Simulation summary

We ran r2SCAN ΔSCF on a metal with a share of the trapped electrons at an O vacancy holding one H (charge -1; with two electrons trapped on metals) in low-density a-InGaZnO4 (ρ = 5.53 g/cm³) (remark: not checked against measurements; a learned potential made the glass; without the cell's charged background, about 0.2 eV higher per unit of positive charge; some sites may ionize in a larger cell; some sites aren't minima in HSE06; some sites include a lasting rearrangement of the glass; most sites are probably less stable than at charge +1) and found that its core-level In 3d binding-energy shift (relative to its element's mean in the defect-free film, mean over 26 sites where that is In) is -0.40 eV, its core-level In 3d binding-energy shift (relative to its element's mean in the defect-free film, lowest of 26 sites where that is In) is -1.20 eV, its core-level In 3d binding-energy shift (relative to its element's mean in the defect-free film, highest of 26 sites where that is In) is 0.07 eV, its core-level In 3d binding-energy shift (relative to its element's mean in the defect-free film, mean over the 10 sites where it's bonded to 3 O) is -0.36 eV, its core-level In 3d binding-energy shift (relative to its element's mean in the defect-free film, mean over the 11 sites where it's bonded to 4 O) is -0.44 eV and its core-level Zn 2p binding-energy shift (relative to its element's mean in the defect-free film, mean over 10 sites where that is Zn) is 0.07 eV.